compound	space group	case	method	formation energy with respect to competing phases (PBEsol) [meV per atom]
molybdenum rhenium osmium carbide (MoRe$_2$Os$_5$C$_2$)	P-6m2, hexagonal	compare: mixture	PBEsol against the same mixture relaxed again	52
Ni2ZrSn	Fm-3m	compare: mixture	PBEsol against the same mixture relaxed again	46
ordered MnHg$_{0.5}$Cd$_{0.5}$	I4/mmm, tetragonal	compare: mixture	PBEsol against the same mixture relaxed again	349
Be2B6O11	P-1	compare: mixture	PBEsol against the same mixture relaxed again	19
beryllium chromium oxide (BeCrO$_3$)	Pmn2$_1$, orthorhombic	compare: mixture	PBEsol against the same mixture relaxed again	31
hafnium manganese boride (HfMnB$_4$)	Pbam, orthorhombic	compare: mixture	PBEsol against the same mixture relaxed again	12